Crystal & System & Theory & Remark & E$_B$(O 1s) (adsorbate-free surface E$_{vac}$ = 0, calibrated to one experimental line) [eV] & ΔBE(O 1s) vs. the substrate peak [eV] \\
\hline
hydroxylated α-cristobalite SiO$_2$(101) (single silanols, 4.9 OH/nm²) & surface O atom (bonded to Si, and to Hf of the adsorbate; 0.3 Å below the adsorbate-free surface's top heavy atom) beside the adsorbed product of the step O-Hf(NEt2)3* + H → O-Hf(NEt2)2* + HNEt2 (earlier: Hf(NEt2)4 binds at O-H and loses NEt2 as HNEt2), areal coverage of 0.61 per square nanometer & PBEsol ΔSCF on r2SCAN+rVV10 geometries & its lab check passed, but had no case like this; the product may have lower forms & 536.41 & -1.53 \\